Computed values

HISS predicts that Ga-site Ca next to the Ga vacancy in wurtzite gallium(III) nitride [P63mc, No. 186] (overall spin moment 1 μB when the defect charge is +1, 0 μB when it is 0) (remark: the same atoms are lower as another defect; such values missed their lab check) has a ΔE_rel at q = +1, initial geometry q = 0 of 0.75 eV, a Huang–Rhys factor S for relaxation in charge state +1 from the geometry of charge state 0 of 19, an effective harmonic phonon energy of the q = +1 potential energy curve in the +1/0 configuration coordinate diagram of 34 meV, a ΔE_rel at q = 0, initial geometry q = +1 of 0.78 eV, a Huang–Rhys factor S for relaxation in charge state 0 from the geometry of charge state +1 of 20 and an effective harmonic phonon energy of the q = 0 potential energy curve in the +1/0 configuration coordinate diagram of 35 meV.
HISS gives Zr-site vanadium in m-zirconium oxide (overall spin moment 2 μB when the defect charge is -1, 3 μB when it is -2) (remark: such values missed their lab check) a ΔE_rel at q = -1, initial geometry q = -2 of 1.15 eV, a Huang–Rhys factor S for relaxation in charge state -1 from the geometry of charge state -2 of 22, an effective harmonic phonon energy of the q = -1 potential energy curve in the -1/-2 configuration coordinate diagram of 45 meV, a ΔE_rel at q = -2, initial geometry q = -1 of 1.19 eV, a Huang–Rhys factor S for relaxation in charge state -2 from the geometry of charge state -1 of 25 and an effective harmonic phonon energy of the q = -2 potential energy curve in the -1/-2 configuration coordinate diagram of 43 meV.
HISS gives La-site C in hexagonal lanthanum(III) oxide [P-3m1, No. 164] (overall spin moment 1 μB when the defect charge is -4, 0 μB when it is -5) (remark: the same atoms are lower as another defect; an unsure charge correction; such values missed their lab check) a ΔE_rel at q = -4, initial geometry q = -5 of 1.10 eV, a Huang–Rhys factor S for relaxation in charge state -4 from the geometry of charge state -5 of 51, an effective harmonic phonon energy of the q = -4 potential energy curve in the -4/-5 configuration coordinate diagram of 17 meV, a ΔE_rel at q = -5, initial geometry q = -4 of 1.05 eV, a Huang–Rhys factor S for relaxation in charge state -5 from the geometry of charge state -4 of 37 and an effective harmonic phonon energy of the q = -5 potential energy curve in the -4/-5 configuration coordinate diagram of 23 meV.
HSE06 hybrid DFT gives Si-site Tc in β-silicon nitride (net magnetization 2 μB (q = -3), 3 μB (q = -4), metastable geometry for q = -3) (remark: one charge is never the lowest (negative U); a lower electronic state was found; an unsure charge correction; such values missed their lab check) a ΔE_rel at q = -3, initial geometry q = -4 of 1.36 eV and a ΔE_rel at q = -4, initial geometry q = -3 of 1.22 eV.
HSE06 hybrid DFT predicts that N-site O next to an interstitial H atom in 2H-aluminum nitride (net magnetization 0 μB (q = +2), 1 μB (q = +1), metastable geometry for q = +2) (remark: one charge is never the lowest (negative U); the pair isn't bound at some charges; from an extrapolated curve; such values missed their lab check) has a ΔE_rel at q = +1, initial geometry q = +2 of 2.69 eV.
HSE06 hybrid DFT predicts that Hf-site Si next to Hf-site Si in monoclinic hafnium dioxide [P21/c, No. 14] (net magnetization 0 μB (q = -2), 1 μB (q = -3), metastable geometry for q = -2) (remark: a lower electronic state was found; one charge is never the lowest (negative U); the pair isn't bound at some charges; such values missed their lab check) has a ΔE_rel at q = -2, initial geometry q = -3 of 2.11 eV.
HSE06 hybrid DFT gives C-site P next to an interstitial H atom in 4H-silicon carbide [P63mc, No. 186] (cubic-like C lattice site (k), N↑ − N↓ = 0 at charge +2 and 1 at charge +1 (moments in μB), local-minimum but not lowest-energy structure at charge +1) (remark: one charge is never the lowest (negative U); it has rearranged away from the named sites; the pair isn't bound at some charges; from an extrapolated curve; such values missed their lab check) a ΔE_rel at q = +1, initial geometry q = +2 of 0.49 eV.
r2SCAN meta-GGA predicts that O-site N next to a Zn-on-Ga antisite in IGZO [P2/m, No. 10] (ordered-cation cell, O site, neighbours 1 Ga + 3 In, d_avg = 2.15 Å, M = 1 μB (q = +3), M = 2 μB (q = +2), metastable at q = +2) (remark: it has rearranged away from the named sites; an unsure charge correction; from an extrapolated curve; such values missed their lab check) has a ΔE_rel at q = +2, initial geometry q = +3 of 0.76 eV and a Huang–Rhys factor S for relaxation in charge state +2 from the geometry of charge state +3 of 35.